First-principles data

* perovskite BaTiO3, (001) film at +2% biaxial strain, space group Amm2, pseudocubic axes a ≤ b: PBEsol on r2SCAN+rVV10 geometries (remark: this method missed its lab check) optical permittivity along a 5.51, optical permittivity along b 5.51, optical permittivity along c 6.13
* In-Zn-O in the amorphous phase (In:Zn at. ratio 1:1), O atom (bonded to 3 In and 1 Zn; 3.82 Å from the defect) at interstitial H (charge +1; as a hydroxyl; nearest metals In at 2.3 Å, Zn at 2.5 Å, In at 2.6 Å, In at 2.6 Å and In at 2.9 Å): r2SCAN meta-GGA (remark: such values missed their lab check; a learned potential made the glass) quadrupole coupling C_Q of ¹⁷O 2.21 MHz, field-gradient asymmetry η 0.87
* amorphous 1:1:2 indium-gallium-zinc oxide, O atom (bonded to 1 In, 1 Ga and 2 Zn; 3.96 Å from the defect) at interstitial H (charge +1; as a hydroxyl; nearest metals In at 2.5 Å, In at 2.6 Å, Zn at 2.7 Å, In at 2.8 Å and Zn at 2.8 Å): r2SCAN meta-GGA (remark: such values missed their lab check; a learned potential made the glass) quadrupole coupling C_Q of ¹⁷O 2.65 MHz, field-gradient asymmetry η 0.71
* aqueous cleavage of the Sn-O bond of Sn(OH)3-OSn(OH)2CH3 (a cluster model of a tin-oxo resist) by acid hydrolysis with H3O⁺, hydrolysis reaction, 3 additional explicit waters, etchant concentration 1 mol/L: ωB97M-V/SMD//B3LYP-D4 (remark: this method missed its lab check; the metal has fewer neighbors than in many solids, so may react far more easily than its film; the metal may hold too few waters; ωB97M-V's barriers on metals are below measured ones; forms with a further bridge, which can be much lower, were left out) Gibbs energy barrier at 25 °C (largest rise from the reactants or any minimum reached first) 60.0 kJ/mol, log10 of the Eyring rate per bond in s⁻¹ (25 °C, 1 mol/L of etchant) 2.3
* am-InGaZnO4, O atom (bonded to 1 In and 2 Ga; 2.69 Å from the defect) at an O vacancy holding two H (charge +2; as one H on metal and a hydroxyl; the missing O was bonded to 3 In and 1 Zn; nearest metals Zn at 1.7 Å, In at 2.2 Å, In at 2.3 Å, In at 2.5 Å and Zn at 3.0 Å): r2SCAN meta-GGA (remark: such values missed their lab check; a learned potential made the glass) quadrupole coupling C_Q of ¹⁷O -4.91 MHz, field-gradient asymmetry η 0.61
* gaseous SiH2(NMe3): PBE0-D3(BJ) dipole moment 5.20 D, HOMO energy -5.13 eV, calculated HOMO-LUMO gap 4.66 eV, zero-point energy 364.9 kJ/mol, standard entropy at 298 K 341 J/(mol K), harmonic wavenumber of the strongest infrared band 1986 cm-1
* Ag (Fm-3m), Ag-site In at the (111) ISF: r2SCAN (VASP) Bader charge of In (on the site nearest the fault plane) 0.5 e, shortest In-Ag distance (on the site nearest the fault plane) 2.926 Å, displacement of In off its site (on the site nearest the fault plane) 0.00 Å, Bader charge of In (far from the fault) 0.5 e, shortest In-Ag distance (far from the fault) 2.926 Å, displacement of In off its site (far from the fault) 0.00 Å
* the gas-phase ion-pair formation e⁻ + Ru(CO)3(PH3) → Ru(CO)2(PH3)⁻ + CO⁺ + e⁻: ωB97M-V//ωB97X-D3(BJ) (remark: not checked against measurements) thermochemical threshold energy at 0 K 14.80 eV
* amorphous TiO2 surface bearing 4.1 OH groups per nm², reaction Mo(CO)6 → Mo(CO)5* + CO, 1.46 nm² surface unit cell, gas-phase pressure of 10 Pa: transition-state theory on rev-vdW-DF2//r2SCAN+rVV10 (remark: this method missed its lab check on sticking probabilities; one patch of a glass that a learned potential made) log10 of the net rate per site in s⁻¹, ignoring competing reactions (150 °C) -10.2, log10 of the net rate per site in s⁻¹, ignoring competing reactions (250 °C) -8.3, log10 of the net rate per site in s⁻¹, ignoring competing reactions (350 °C) -7.0, log10 of the net rate per site in s⁻¹, ignoring competing reactions (450 °C) -6.0
* oxygen vacancy in an O-rich W(110)/a-HfO2/W(110) stack (6.2 additional O per nm²), interface #2, 3.6 Å from the electrode's outermost atomic layer, in amorphous HfO2, CN = 4 (Hf), 8.8×10¹³/cm²: LAK (remark: one site in one model) number of Bader electrons that the electrode gains from the defect -0.02
* an adlayer of CN on Si-terminated tetragonal MoSi2(112), 1.24 nm² cell: rev-vdW-DF2 work function (0.8 per nm²) 5.41 eV, mean Bader charge per adsorbate (0.8 per nm²) -0.86 e, work function (3.2 per nm²) 6.88 eV, mean Bader charge per adsorbate (3.2 per nm²) -0.89 e, work function (4.8 per nm²) 7.46 eV, mean Bader charge per adsorbate (4.8 per nm²) -0.91 e
* H_i defect in amorphous In-Zn oxide, cation ratio In:Zn = 1:5, EF = E_CBM, μ = ½E(H2): HSE06 (relaxed in HSE06) (remark: a learned potential made the glass; not checked against measurements) standard deviation over sites of the formation energy (charge +1) 0.20 eV, standard deviation over sites of the formation energy (charge -1, counting only the hydride at -1) 0.37 eV
* CCHCH(O)CC(ads) → CCCHO(ads) + CHC(ads) on Ru(10-15): optB88-vdW//rev-vdW-DF2 (remark: the same calculation in rev-vdW-DF2 missed its lab check) activation barrier from the adsorbed reactant 0.92 eV
* aqueous cleavage of the Sb-O bond of Sb(OH)2-OSb(OH)2 (a cluster model of the native oxide of a III-V compound of Sb) by water, model with 3 extra explicit waters, reacting associatively in pure water: LC-ωPBE-D3(BJ)/SMD//B3LYP-D4 (remark: this method missed its lab check) Gibbs energy of the reactant complex relative to the separated reactants (25 °C) 15.4 kJ/mol, Gibbs energy of the first transition state relative to the separated reactants (Sb-O forms, 25 °C) 19.1 kJ/mol, Gibbs energy of the first intermediate relative to the separated reactants (adduct, 25 °C) 14.5 kJ/mol, Gibbs energy of the second intermediate relative to the separated reactants (adduct, 25 °C) 68.5 kJ/mol, Gibbs energy of the third transition state relative to the separated reactants (2 H transfers, 25 °C) 72.8 kJ/mol, Gibbs energy of the third intermediate relative to the separated reactants (adduct, 25 °C) 26.3 kJ/mol
* monoclinic HfO2 (P21/c), Zr on Hf's site next to interstitial O, charge -2: r2SCAN meta-GGA (remark: such values missed their lab check) initial-state O 1s binding-energy shift from the perfect crystal (one atom 3.0 Å from the defect's centre, the 2nd highest in value of 3 sorts there) -0.51 eV, initial-state O 1s binding-energy shift from the perfect crystal (one atom 3.0 Å from the defect's centre, the highest in value of 3 sorts there) -0.31 eV, initial-state O 1s binding-energy shift from the perfect crystal (one atom 3.1 Å from the defect's centre) -0.42 eV, initial-state O 1s binding-energy shift from the perfect crystal (one atom 3.2 Å from the defect's centre) -0.55 eV, initial-state O 1s binding-energy shift from the perfect crystal (one atom 3.3 Å from the defect's centre) -0.46 eV, initial-state O 1s binding-energy shift from the perfect crystal (one atom 3.5 Å from the defect's centre) -0.68 eV
* stack of nitrided SiO2 on Si0.75Ge0.25(110) strained to Si, the stack's interface 2: TASK (remark: one small model of the interface; the same calculation in HSE06 missed its lab check) valence band offset (VBM of Si0.75Ge0.25 less that of amorphous SiO2) 3.68 eV, conduction band offset (CBM of amorphous SiO2 less that of Si0.75Ge0.25) 4.00 eV